At the r2SCAN level, Sn in the Σ11 (113) symmetric grain boundary with a [1-10] tilt axis in bcc Mo (occupying Mo lattice sites, 1.01 solutes per nm²) shows a shortest Sn–Mo interatomic distance of 2.80 angstrom, a Q_Bader of solute Sn of -0.06 e and a change in grain boundary normal expansion with respect to the clean boundary of 0.04 angstrom.
At the ωB97M-V//ωB97X-D3(BJ) level, the reactant complex of the gas-phase abstraction NiCl2 + GeH3 → NiCl + GeH3Cl (doublet) (remark: not checked against measurements) shows an enthalpy relative to the separated reactants at 298 K of -149.0 kJ mol⁻¹.
At the optB88-vdW//rev-vdW-DF2 level, the reaction H2O2* → OOH* + H* on Rh(111) precovered with 1.9 (EtCp) per nm² (1.57 nm² cell) (remark: the same calculation in rev-vdW-DF2 missed its lab check on clean surfaces' barriers; a reactant or product has no intact minimum) shows a barrier height from the adsorbed reactant to the transition state of 0.52 eV.
According to r2SCAN+rVV10//rev-vdW-DF2, SiH2I2* → SiHI2* + H* on Si-terminated C54-TiSi2(111) with preadsorbed CH3 at 10.3 nm⁻² (1.36 nm² of surface per periodic cell) (remark: the same calculation in rev-vdW-DF2 missed its lab check on clean surfaces' barriers; the layer has a lower arrangement that the search missed; the surface itself rearranges; counts from the reactant's rearranged layer; may include a further rebuilding of the surface; the barrier may be too low, as DFT didn't follow the whole path) has an E_TS relative to the gas-phase reactant of 1.03 eV.
At the r2SCAN level, NbAl3 (space group I4/mmm) (D022 structure, in shear on (001) along [010], other stresses relaxed) (remark: past the first instability in r2SCAN) shows a lowest vibrational frequency of a small supercell strained 24.5% in shear (rigid translations removed, imaginary shown as negative) of -0.70 THz and a lowest vibrational frequency of a small supercell strained 28% in shear (rigid translations removed, imaginary shown as negative) of -2.01 THz.
At the PBEsol on HSE06 geometries level, the Ga_Hf–N_O pair in HfZrO4 (HZO) (space group #7) (polar orthorhombic phase, Hf and Zr in alternate (001) planes, charge +3, spin 1/2, on the O site with 1 Hf and 2 Zr at a mean 2.11 Å, about C1 symmetry, nucleus: Hf with 7 O at 2.09 to 2.27 Å, 2.98 Å from the atom with the most spin) (remark: the isotropic part lacks core polarization) shows an A_iso(¹⁷⁷Hf) of 23.4 MHz and an axial part (A∥ − A_iso)/2 of the ¹⁷⁷Hf hyperfine tensor of 2.26 MHz.
At the RPBE level, an unsaturated bond on a Si atom bonded to three N atoms, close to the interface of Si3N4 on the polar faces of Al0.25Ga0.75N (1.0 Å into the amorphous Si3N4 from interface 2, the N face, (000-1), of Al0.25Ga0.75N against Si3N4, total charge 0, reaction: Si-H + H′2 → Si-H′ + HH′) (remark: one path at one site in one model; not checked against measurements) shows a forward activation energy of 1.62 eV, an energy of the transition state relative to the final state of 2.33 eV and a ΔE_rxn of -0.71 eV.
According to r2SCAN+rVV10, the band of the bend of CH bonded to two C and Ru (mixed with the C-C stretch of CH bonded to two C and Ru; the 4th highest in wavenumber of 6 such; one mode per cell) at the reacting site before the step C5H5* → C5H4* + H* (earlier: Cp is adsorbed alone) on bare Ru(0001) (1.0 nm² cell) (remark: such values missed their lab check in r2SCAN+rVV10) has a ν̃_harm of 962 cm^-1 and a harmonic frequency ω of the deuterated analog (D for H) of 749 cm^-1.
According to DD-PBE0 on HSE06 geometries, the C_Si–C_i pair in 4H-silicon carbide (4H polytype, charge -1, spin 1/2, on the quasi-cubic site of Si, about Cs symmetry, nucleus: C with 1 C at 1.54 Å and 3 Si at 1.88 to 1.99 Å, 1.54 Å from the atom with the most spin) has a ¹³C isotropic hyperfine parameter a_iso of -18.5 MHz, a dipolar ¹³C hyperfine coupling constant T (A∥ = a_iso + 2T) of 2.31 MHz and a Voronoi atomic spin population ρ of 0.024 electrons.
According to r2SCAN+rVV10, lone hafnium adatom on suspended monolayer 1H-MoSe2 with one oxygen dopant replacing an Se atom of the upper face (saddle-point geometry for through-sheet diffusion) (remark: the highest hop lies on one face, not in the crossing) has an out-of-plane position relative to the sheet center plane of -2.57 angstrom, a Bader charge on the Hf atom of 1.44 e, an atomic moment of hafnium by Hirshfeld analysis of 0.48 μ_B, a M_tot of 2 μ_B, a minimum Hf–Se distance of 2.38 angstrom and a minimum Hf–Mo distance of 2.70 angstrom.
According to RPBE//r2SCAN+rVV10, the reaction O(surface) + F2(g) → 2 F(surface) + 1/2 O2(g) on fluorinated m-HfO2(001) (7.6 bridging F nm⁻²) after exchange of 2.8 O nm⁻² for 2 F apiece (simulation cell with a 1.05 nm² cross-section parallel to the surface) (remark: not checked against measurements; a rebuilt layer, which a real surface needn't reach; the starting surface has a lower form) has a mean differential reaction energy over the range from zero to this coverage of -4.33 eV.
At the HSE06 level, the Si₂N dangling-bond center near the Si(001)–Si3N4 interface after H addition (within non-crystalline Si3N4, 0.1 Å from interface no. 2) (remark: one site in one model) shows a total spin magnetic moment (q = 0) of 0.00 μ_B.
At the DD-r2SCAN level, the C_O–Li_i pair in α-quartz silica (total magnetic moment 1 μB for q = 0 and 0 μB for q = -1) (remark: such values missed their lab check) shows a vertical emission energy for radiative electron capture at charge state 0 of 3.08 eV, an E_opt (vertical), electron photoionization to the conduction band from charge -1 of 5.64 eV, an E_em for hole capture at q = -1 (vertical, if radiative) of 4.94 eV and an optical ionization energy (vertical) for hole detrapping from charge 0 of 7.50 eV.
According to HSE06-D3(BJ)//r2SCAN+rVV10, the etch step *ZrF2 + *O + HF(g) + HF(g) → *ZrF2-F + *O-H + HF(g) (HF splitting its H-F bond over ZrF2 and O, with a second HF as the proton's relay) on fluorinated monoclinic ZrO2(001), with 7.5 bridging F per nm² (computational cell spanning 1.07 nm² in the surface plane) (remark: not checked against measurements; no saddle was found; the barrier from the intact adsorbed state is unknown) has a ΔE_overall (maximum of later-state minus earlier-state energy, incl. desorption) of 0.57 eV.
According to r2SCAN + transition-state theory with a kT/h prefactor, oxygen vacancy near the interface of silicon (001) with HfSiO4 (0.4 Å into the amorphous HfSiO4 from interface 1, the upper (001) face of Si against HfSiO4, total charge +2, reaction: H in the O vacancy + H on a nearby anion → the vacancy + H2) (remark: one path at one site in one model; the reactants have a lower arrangement; not checked against measurements) has a log10 of the ZPE-corrected forward rate constant in s⁻¹ at 125 °C of 3.2 and a log10 of the ZPE-corrected forward rate constant in s⁻¹ at 400 °C of 7.4.
According to rev-vdW-DF2, cyclo[CH2CH2CH2CHCH2CH2CHCH]* on Al/Cu-terminated θ CuAl2 (101) has a shortest adsorbate-to-substrate C–Al bond distance of 2.03 angstrom and a largest C-C bond length inside the adsorbate of 1.55 angstrom.
At the HSE06-D3(BJ)//r2SCAN+rVV10 level, the etch step (*Ge)SiH2(OH) + HF(g) + H2O(g) → *GeH + H2O(g) + SiH2F(OH)(g) (HF breaking the last Si-Ge back bond, with H2O as the proton's relay) on Ge(111) with a single hydrogen atom chemisorbed on each first-layer germanium atom (computational cell spanning 1.25 nm² in the surface plane) (remark: not checked against measurements) shows an E(slab with both reactants co-adsorbed) − E(slab) − ΣE(isolated molecules) of -0.91 eV, a relative energy of the separated products (separated reactants = 0) of -0.87 eV, a ΔE_rxn from isolated reactants to adsorbed products (before desorption) of -1.37 eV and an energy to remove the two co-adsorbed product molecules to the gas phase of 0.50 eV.
According to rev-vdW-DF2, SiHCl3 adsorbed on Si-terminated IrSi(011) (axes b < a < c) precovered with 3.8 PF3 per nm² (1.57 nm² of surface per periodic cell) (remark: this method missed its lab check on clean surfaces) has a binding energy to the surface (negative if bound) of -0.34 eV and a ΔE_ads relative to the clean surface (positive = weaker adsorption) of 0.13 eV.
According to r2SCAN, H on O's site in a stack of amorphous ZrO2 between TiN(001) electrodes with 5.2 more O per nm² (1.9 Å from the electrode's outer plane at interface 1, at a site bonded to 1 Ti + 2 Zr, 8.6×10¹³ per cm²) (remark: one site in one model) has a ΔN_Bader of the electrode due to the defect (positive for electrons gained) of 0.37, a distance from the H atom to its nearest bonded neighbour, Ti of 2.010 angstrom and a Bader effective charge of the H atom (negative = electrons gained) of -0.62 e.
At the r2SCAN ΔSCF on r2SCAN+rVV10 geometries level, a C atom (in C8H13Pt; bonded to H and 2 C; C-C 1.37 to 1.42 Å) of reacted Pt(MeCp)Me3 (split into C8H13Pt (on Ge and Si) and CH3 (on Si)) on p(2×2) asymmetric-dimer phase of clean Si0.5Ge0.5(100) (0.82 nm⁻² coverage) (remark: its lab check passed, but had no case like this; one random arrangement of the alloy; other products may be lower; less sure, as electrons probably drifted into a level that the hole pulls down) shows an E_B(C 1s) (adsorbate-free surface E_vac = 0, calibrated to one experimental line) of 289.36 eV.
According to transition-state theory on r2SCAN+rVV10, a lone Ti adatom on otherwise adsorbate-free α-Al2O3(0001) (remark: this method missed its lab check on barriers) has a site-to-site jump frequency per path along the easiest direction at 25 °C of 0.00011 s⁻¹, a site-to-site jump frequency per path along the easiest direction at 100 °C of 0.26 s⁻¹, a site-to-site jump frequency per path along the easiest direction at 250 °C of 1800 s⁻¹ and a site-to-site jump frequency per path along the easiest direction at 400 °C of 250000 s⁻¹.
At the r2SCAN level, an O atom (bonded to 1 In, 1 Ga and 1 Zn; 3.30 Å from the defect) at an O vacancy holding one H (charge +1; as H on metal; the missing O was bonded to 4 Zn; nearest metals Zn at 1.8 Å, Zn at 2.1 Å, Zn at 2.7 Å, Zn at 2.8 Å and Ga at 3.5 Å) in In-Ga-Zn oxide (amorphous, 1:3:6 metal atomic ratio) (remark: such values missed their lab check; a learned potential made the glass) shows a ¹⁷O C_Q of 5.05 MHz and an electric field gradient asymmetry parameter of 0.09.
At the DD-PBE0 + transition-state theory with r2SCAN prefactors level, interstitial H in a non-crystalline In-Ga-Sn mixed oxide (In:Ga:Sn = 4:1:1 by moles of metal) (independent structural model 2 with 155 atoms) (remark: a learned potential made the glass; the activation energy is too high, to judge by measurements on In-Ga-Zn oxides) shows an effective activation energy of defect diffusion, charge state +1, 100 to 400 °C of 1.13 eV and a common logarithm of the pre-exponential diffusion constant D₀ in cm² s⁻¹, charge state +1, 100 to 400 °C of -2.1.
According to r2SCAN+rVV10//rev-vdW-DF2, SiHI2 adsorbed on Si-terminated NbSi2(10-12) precovered with 13.7 Si per nm² (1.53 nm² cell) (remark: the same calculation in rev-vdW-DF2 missed its lab check on clean surfaces; the layer has a lower arrangement that the search missed) has a formation energy E_f with respect to gaseous HI, SiH4 and H2 of -2.58 eV.
According to HSE06 on r2SCAN geometries, an O atom (bonded to 4 Zn; 3.13 Å from the defect) at an O vacancy holding one H (charge +1; as H on metal; the missing O was bonded to 1 Ga and 2 Zn; nearest metals Ga at 1.7 Å, Zn at 1.9 Å, Zn at 2.1 Å, Ga at 3.2 Å and Zn at 3.2 Å) in amorphous Ga-Zn-O with Ga:Zn = 1:5 (remark: such values missed their lab check; a learned potential made the glass) has a ¹⁷O C_Q of -1.36 MHz.
According to optB88-vdW//rev-vdW-DF2, CH3NCH_ads on platinum (111) (remark: the same calculation in rev-vdW-DF2 missed its lab check) has a formation energy E_f with respect to gaseous CH4, NH3 and H2 of 1.63 eV.
At the r2SCAN level, an In atom occupying an Nb site in amorphous NbN (mean of the per-site values) (remark: a learned potential made the glass) shows a Bader charge on the In atom of 0.83 e, a QTAIM atomic volume of In of 15.3 Å3, an on-site magnetic moment of In of 0 μ_B and a distance from In to its nearest neighbor of 2.23 angstrom.
According to rev-vdW-DF2, an ordered monolayer of the alcohol C4H10O (R-OH → RO* + H*, R = butyl, H* on a surface anion) on bare rutile GeO2(110) (3.74 molecules per square nanometre, with 2 in the computational cell) (remark: this kind of calculation missed its lab check; sensitive to the slab's thickness; such changes were mostly too negative; protons moved, so the layer isn't quite the equation's product) has a work function change upon coating (vacuum level shift, no band bending) of -2.28 eV.
According to r2SCAN-D4//ωB97X-D3(BJ), gaseous MnCp(CO)(PH3)⁺ (sextet, cation of: carbonyl(cyclopentadienyl)(phosphine)manganese) (remark: a ground state's spin is unsure) has a quartet-state electronic energy with respect to the sextet state of -0.44 eV.
According to LAK on r2SCAN geometries, an In atom (neighbours O at 2.10, 2.10, 2.13, 2.21 and 2.33 Å; nearest metal In at 2.99 Å; 1.94 Å from the defect) at an O vacancy with one H 3.0 Å away (charge 0; as H on metal; the missing O was bonded to 2 In, 1 Ga and 1 Zn; the metals nearest to the vacant site are In at 1.9 Å, In at 2.0 Å, In at 2.6 Å, In at 2.9 Å and In at 3.4 Å) in In-Ga-Zn oxide (amorphous, 2:3:1 metal atomic ratio) (remark: a learned potential made the glass; the structure isn't a minimum in HSE06; this form is never the stable one in HSE06) has an atomic s spin population ρ_s in the PAW sphere of 0.031 electrons, an on-site p spin magnetisation within the PAW radius of 0.042 electrons and a d contribution to the atomic spin moment inside the PAW sphere of 0.011 electrons.
According to LC-ωPBE-D3(BJ)/SMD//B3LYP-D4 with no outer waters, the aqueous conversion of [Mg(C3H3O4)(H2O)4]⁺ (octahedral, singlet, ligand bound by 2 carboxyl O, protonated at carboxyl O) to [Mg(C3H3O4)(H2O)5]⁺ (octahedral, singlet, ligand bound by 1 carboxyl O, protonated at carboxyl O) (balanced by liquid water; ligand, in any protonation state: malonate) (remark: not checked against measurements) has a standard Gibbs energy change at 25 °C of 7.8 kJ mol⁻¹.
According to HSE06, the Ta_W–H_i pair in 2H-tungsten disulfide (space group #194) (2H polytype, at the measured lattice, charge 0, C2v symmetry, local vibrational mode: the 3rd highest of 4) has a ν_harm of 753 cm^-1.